Calculated properties

PoSe2 (space group C2/m) | vdW-DF (remark: without LO-TO splitting) | ω_max(Γ): 185 cm⁻¹